Calculations on trimethylaluminium adsorbed on a full inhibitor layer of acetic acid (bound by AcOH + OH* → C2H3O2* + H2O; 3.4 per nm²), less one molecule per cell, on amorphous SiO2 with 4.1 OH per nm² (1.45 nm² cell) with ωB97M-V//r2SCAN+rVV10 (remark: not checked against measurements; one patch of a glass that a learned potential made; the slab has a lower form) yield an energy of molecular adsorption, with negative values meaning bound of -1.11 eV.